First-principles data

Within QSGW with the vertex, ZnBeSe2 (I-42d) is found to have a vertex-corrected QSGW band gap of 4.32 eV and a lowest direct QP bandgap (QSGW incl. vertex correction) of 4.32 eV. HgGe3Si4As2 (C2) was studied in QSGW with the vertex, where its vertex-corrected QSGW band gap equals 1.10 eV and its lowest direct QP bandgap (QSGW incl. vertex correction) equals 1.36 eV. Within QSGW with the vertex, GaSeCl (#164) is found to have a vertex-corrected QSGW band gap of 4.13 eV and a lowest direct QP bandgap (QSGW incl. vertex correction) of 4.13 eV. BONH$_2$ (#9) was studied in QSGW with the vertex, where its vertex-corrected QSGW band gap equals 9.54 eV and its lowest direct QP bandgap (QSGW incl. vertex correction) equals 9.54 eV. Within QSGW with the vertex, CdGe$_2$Se (#31) is found to have a vertex-corrected QSGW band gap of 0.88 eV and a lowest direct QP bandgap (QSGW incl. vertex correction) of 0.88 eV. Ru$_3$IrHgSb$_9$Te$_3$ (#146) was studied in QSGW with the vertex, where its vertex-corrected QSGW band gap equals 0.71 eV and its lowest direct QP bandgap (QSGW incl. vertex correction) equals 0.71 eV.